Simulation summary

Formula & Space group & System & Method & Remark & Result \\
\hline
perovskite SrHfO$_3$ with 1 Zn substituting for Hf and 1 O vacancy per 8 formula units & - & lowest-energy configuration found, zero stress, space group P1, pseudocubic axes a ≤ b ≤ c, single-domain response at 0 K and constant strain & r2SCAN+rVV10 with PBEsol's Born charges and ε∞ & not checked against measurements & differential permittivity along a averaged over fields from −1 to +1 MV/cm 26.3; electric-field-induced polarisation at 1 MV/cm along the stiffer of the ±a directions 2.24 μC cm⁻²; energy storage density at 1 MV/cm along the a axis, in the stiffer sense 1.11 J/cm³; P(1 MV/cm) − P(0) along a in the softer sense 2.24 μC cm⁻²; energy storage density at 1 MV/cm along the a axis, in the softer sense 1.12 J/cm³ \\
2×1-reconstructed Si(100) surface with each dimer atom capped by a single hydrogen atom & - & reaction Si-H* + InEt3 → Si-InEt2* + C2H6 (ligand exchange on a hydrogen-ended surface), 1.18 nm² surface cell & r2SCAN+rVV10 & - & ΔZPE (adsorbed reactants → transition state) -0.03 eV; ZPE(TS) − ZPE(separated reactants) -0.03 eV; zero-point energy correction to the adsorption energy before reaction 0.00 eV; ZPE contribution to ΔE$_{rxn}$ (separated products relative to separated reactants) 0.10 eV \\
sinoite (Si$_2$N$_2$O) & - & Bi$_\text{Si}$, most stable geometry for each charge state & DD-r2SCAN & not checked against measurements & trace of the relaxation volume tensor for q = +1, E$_F$ at the VBM 9.0 Å^3; relaxation volume for q = +1, E$_F$ at the CBM 19.1 Å^3; dE_f/dε_∥ ((001) biaxial strain, tension positive, charge state +1, E$_F$ = E$_{VBM}$) -138 meV/%; slope of defect formation energy vs. tensile strain, uniaxial stress along [100], charge +1, Fermi level at the valence band edge -57 meV/% \\
NH$_2$NH adsorbed on a (111) iridium surface already carrying 3.1 acetylacetonate groups per square nanometer & - & 1.61 nm² cell, acac: acetylacetonate & rev-vdW-DF2 & the layer rearranges into a higher form than its reference, and a lower one may exist; the layer has a lower arrangement that the search missed; the search may have missed a lower arrangement of the layer & minimum adsorbate–surface N–Ir distance 2.10 angstrom; longest intra-adsorbate N-H bond length 1.04 angstrom; adsorbate N–N bond length 1.45 angstrom \\
amorphous In-Ga-Zn-O (In:Ga:Zn = 1:3:2) & - & Ga atom (bonded to 4 O; 3.71 Å from the defect) at an O vacancy (charge 0; the missing O was bonded to 2 In and 2 Zn; nearest metals Zn at 1.4 Å, In at 1.8 Å, Zn at 2.3 Å, In at 3.1 Å and Zn at 3.2 Å) & HSE06 on r2SCAN geometries & such values missed their lab check; a learned potential made the glass & quadrupole interaction constant C_Q of the ⁷¹Ga nucleus 6.0 MHz \\
180° DW on (100) in o-Hf$_{0.5}$Zr$_{0.5}$O$_2$ (Pca21) & - & with the tetragonal pattern kept and the polar layers shifted by half a cell, cations ordered in planes that alternate along a & HSE06 on r2SCAN+rVV10 geometries & not checked against measurements; no true barrier, as the top lies below an end in this method & barrier for the whole wall to move one step, with oxygen staying in its cation tetrahedron -3.3 mJ/m² \\
a-InGaO (In:Ga = 1:2) & - & O atom (bonded to 4 In; 2.98 Å from the defect) at an O vacancy holding one H (charge +1; as H on metal; the missing O was bonded to 2 In and 2 Ga; nearest metals Ga at 1.9 Å, In at 2.1 Å, In at 2.3 Å, Ga at 2.5 Å and Ga at 3.7 Å) & DFT-r2SCAN & not checked against measurements; a learned potential made the glass; the structure isn't a minimum in HSE06; without the cell's charged background, about 0.2 eV higher per unit of positive charge; with the core hole its sign may differ & initial-state O 1s core-level binding energy shift relative to the O average in the defect-free film -0.05 eV; initial-state O 1s core-level binding energy shift relative to the same atom in the defect-free structure 0.02 eV \\
wurtzite AlN & - & Cl$_\text{N}$, μ$_{tot}$(q = 0) = 0 μB, μ$_{tot}$(q = -1) = 1 μB & DD-r2SCAN + one-dimensional multiphonon theory with HSE06 coupling & such values missed their lab check badly, and real capture can be far faster & direct NMP electron capture cross section, 300 K, charge state 0 2.9e-18 cm² \\
AlF3 & - & recoiling F atom, α-AlF3 structure, bonded to 2 Al, 176-atom cell at 0 K, kicked about 3° off [0001], 54° from pointing at a bonded neighbour, on a line that passes 0.8 Å from the F atom 4.1 Å ahead, one trajectory after a recoil of 15.7 eV & r2SCAN molecular dynamics & - & PKA displacement magnitude Δr(t = 2.67 fs) 0.34 angstrom; PKA displacement magnitude Δr(t = 4.46 fs) 0.55 angstrom; PKA displacement magnitude Δr(t = 6.27 fs) 0.76 angstrom; PKA displacement magnitude Δr(t = 9.11 fs) 1.06 angstrom; PKA displacement magnitude Δr(t = 13.31 fs) 1.44 angstrom; PKA displacement magnitude Δr(t = 21.01 fs) 1.98 angstrom \\
a-GaZnO (Ga:Zn = 2:1) & - & O atom (bonded to 3 Ga; 3.05 Å from the defect) at an O vacancy holding two H (charge 0; as two H on metals; the missing O was bonded to 2 Ga and 1 Zn; nearest metals Ga at 2.0 Å, Zn at 2.0 Å, Ga at 2.3 Å, Ga at 3.2 Å and Ga at 3.2 Å) & DFT-r2SCAN & such values missed their lab check; a learned potential made the glass; the sign means little, as η is near 1 & ¹⁷O NMR quadrupolar coupling parameter C_Q -4.64 MHz; η$_Q$ 0.92 \\
amorphous SiO$_2$ capped with amorphous HfO$_2$ & - & Hf atom (bonded to 1 H at 1.97 Å, 5 O at 1.98 to 2.36 Å and 1 Si at 2.79 Å; bonded to the added H; 1.3 Å into the amorphous HfO2 from the interface) at an O vacancy with added H (charge -1; 1.6 Å into the amorphous HfO2 from the interface) in a stack & PBEsol ΔSCF on HSE06 geometries & atoms' shifts narrowly missed their lab check; one small model of the interface; includes a wider rearrangement of the stack; atoms move off their sites; the frozen core made Hf's shifts 21% too large in test molecules & Hf 4f CLS vs. mean BE inside defect-free a-HfO$_2$ -0.82 eV; initial-state contribution to the Hf 4f core-level shift relative to the mean line position inside defect-free amorphous HfO$_2$ -0.68 eV; final-state relaxation component of the hafnium 4f photoemission shift from the average line inside the amorphous HfO$_2$ before the defect is introduced -0.14 eV \\
single Pb atom on free-standing monolayer 1H-MoTe$_2$ with a single Mo vacancy & - & - & RPBE on r2SCAN+rVV10 geometries & not checked against measurements; leaving the opening costs more & E$_b$ for penetration through the sheet, from the most stable site 1.48 eV \\
amorphous InGaZnO4 with 6.9 OH per nm² & - & band of the Hf-O stretch of OH bonded to Hf and In (mixed with the bend of OH bonded to Ga and In; one mode per cell) at the reacting site before the step O-H* + O-HfCl3* → (O)2HfCl2* + HCl (earlier: HfCl4 binds at O-H and loses Cl as HCl), 1.2 nm² cell & r2SCAN+rVV10 & such values missed their lab check in r2SCAN+rVV10; one small patch, and a learned potential made the glass & harmonic vibrational wavenumber ν̃ 529 cm^-1 \\
Ru$_2$Al$_3$ & I4/mmm, tetragonal & Sn in solid solution, rich limits from the elemental reference phases or the onset of spontaneous vacancy formation, neglecting secondary compound phases & RPBE on r2SCAN geometries & the same calculation in r2SCAN missed its lab check; this route is in doubt & Q (V_Ru mechanism, equilibrium, Ru-rich, from the most stable site) 7.74 eV; equilibrium activation energy Q for diffusion via Al vacancies in the Ru-rich limit, measured from its lowest-energy site 2.81 eV; equilibrium activation energy Q for diffusion via Ru vacancies in the Al-rich limit, measured from its lowest-energy site 3.42 eV; Q (V_Al mechanism, equilibrium, Al-rich, from the most stable site) 4.10 eV \\
monoclinic HfO$_2$ & - & C$_\text{O}$-Ta$_\text{Hf}$ complex, charge 0, spin 1/2, on the O site with 4 Hf at a mean 2.20 Å, about C1 symmetry, nucleus: Hf with 6 O at 2.03 to 2.29 Å and 1 C at 2.25 Å, 2.25 Å from the atom with the most spin & r2SCAN on HSE06 geometries & hardly checked against measurements for such a metal; this charge is never the stable one; the isotropic part lacks core polarization & A$_{iso}$(¹⁷⁷Hf) 28.8 MHz; axial part (A∥ − A$_{iso}$)/2 of the ¹⁷⁷Hf hyperfine tensor 4.80 MHz \\
α-cristobalite SiO$_2$(101) slab bearing 4.9 single silanols (≡Si-OH) per square nanometer of surface & - & band of the O-H stretch of weakly hydrogen-bonded OH bonded to Si (the lower in wavenumber of 2 such; 2 modes per cell) at the reacting site after the step O-H* + RuCpEt(CO)2 → O-Ru(C5H5)(CO)2* + C2H6, 1.6 nm² supercell & DFT-PBEsol & not checked against measurements; the product may have lower forms & IR intensity per cell with the field normal to the surface 19 km/mol \\